| Crystal | Space group | Theory | Electric field gradient V_zz at Hg [×10²¹ V/m²] | EFG asymmetry (Hg) | Absolute value of the nuclear quadrupole coupling constant of mercury [MHz] | Highest zero-field quadrupole resonance frequency of the Hg nuclei [MHz] | Electric field gradient V_zz at C [×10²¹ V/m²] |
|---|---|---|---|---|---|---|---|
| monoclinic CH₂ClHgN₅ | P2₁/c | r²SCAN+rVV10 | -53.9 | 0.06 | 504 | 252 | 1.83 |